interfacial Zr in the Mo(110)/Ti-TiN(111) coincidence interface (Ti-terminated TiN), solute at its lowest-energy site, one per 0.98 nm², with TiN strained 0.2% and -2.7% to fit a 14:13 surface-cell match at 0.8° rotation / r2SCAN (remark: an idealized interface, with no sites tried inside the TiN) / closest Zr-Mo separation at the solute atom 2.79 Å / closest Zr-Ti separation at the solute atom 2.83 Å / closest Zr-N separation at the solute atom 3.63 Å / Bader charge of solute Zr 0.96 e / Hirshfeld magnetic moment on the Zr solute atom 0.00 μ_B / Voronoi atomic volume of segregated Zr 17.5 Å^3